Calculations on AsGaInN in No. 160 ((0001) biaxial strain, ε = -1.2%) with r2SCAN meta-GGA yield a density of states N(E) averaged over approximately E_F ± 0.2 eV of 0.242 states/eV per atom, an E(ε) − E(0) of 2.365 meV atom⁻¹ and a mean in-plane stress σ_∥ (positive = tensile) of -1.532 GPa.
Calculations on Ga4N in P-43m with DFT-LDA yield a density of states N(E) averaged over approximately E_F ± 0.2 eV of 0.491 states/eV per atom.
Calculations on CrVS4 in P-6m2 (+1.5% biaxial strain in the (0001) plane, other dimensions held) with LDA (VWN) yield a density of states N(E) averaged over approximately E_F ± 0.2 eV of 0.520 states/eV per atom and a largest on-site spin moment of 0.000 μ_B.
With r2SCAN+rVV10, we obtain for VWN2 in Imm2 a density of states N(E) averaged over approximately E_F ± 0.2 eV of 0.508 states/eV per atom and an avg. Fermi velocity v_F of 3.975 10⁵ m/s.
Calculations on CoAg2Al in P3m1 with TPSS yield a density of states N(E) averaged over approximately E_F ± 0.2 eV of 0.539 states/eV per atom, an avg. Fermi velocity v_F of 4.491 10⁵ m/s and a spin polarization near E_F of -32.98 %.
Calculations on AlTa2Zr3 in No. 155 with WC yield a density of states N(E) averaged over approximately E_F ± 0.2 eV of 1.079 states/eV per atom.
With r2SCAN meta-GGA, we obtain for AlCuV2 in No. 156 a density of states N(E) averaged over approximately E_F ± 0.2 eV of 0.929 states/eV per atom and an avg. Fermi velocity v_F of 2.507 10⁵ m/s.
Calculations on rutile niobium(IV) oxide with DFT (PBE) yield a density of states N(E) averaged over approximately E_F ± 0.2 eV of 0.501 states/eV per atom.
With r2SCAN meta-GGA, we obtain for HgNSe3 in C2/m a density of states N(E) averaged over approximately E_F ± 0.2 eV of 0.341 states/eV per atom.
With revPBE+D3(BJ), we obtain for Ag3Au in No. 59 (-1.2% [010] uniaxial strain) a density of states N(E) averaged over approximately E_F ± 0.2 eV of 0.242 states/eV per atom.
With r2SCAN meta-GGA, we obtain for AlCoMoRh in No. 47 (at 7.5 GPa) a density of states N(E) averaged over approximately E_F ± 0.2 eV of 0.832 states/eV per atom, an avg. Fermi velocity v_F of 3.199 10⁵ m/s, a spin polarization near E_F of 13.47 % and a largest on-site spin moment of 1.508 μ_B.
With r2SCAN meta-GGA, we obtain for La2Te6W in No. 148 (at 1.5 GPa) a density of states N(E) averaged over approximately E_F ± 0.2 eV of 0.596 states/eV per atom.
With r2SCAN+rVV10, we obtain for ordered Ba0.5Ca0.5NbO3 in No. 123 ((001) biaxial strain, ε = -4.5%) (remark: doubtful) a density of states N(E) averaged over approximately E_F ± 0.2 eV of 0.232 states/eV per atom.
With WC, we obtain for FeTi in No. 221 a density of states N(E) averaged over approximately E_F ± 0.2 eV of 0.292 states/eV per atom and an avg. Fermi velocity v_F of 4.611 10⁵ m/s.
With DFT (PBE), we obtain for Al2CuNi in No. 44 (+1% [001] uniaxial strain) a density of states N(E) averaged over approximately E_F ± 0.2 eV of 0.382 states/eV per atom and an avg. Fermi velocity v_F of 6.634 10⁵ m/s.
With DFT (PBEsol), we obtain for Zr2Al in I4/mcm (+1.6% biaxial strain in the (001) plane, other dimensions held) a density of states N(E) averaged over approximately E_F ± 0.2 eV of 1.134 states/eV per atom, an E(ε) − E(0) of 7.189 meV atom⁻¹ and a mean in-plane stress σ_∥ (positive = tensile) of 3.405 GPa.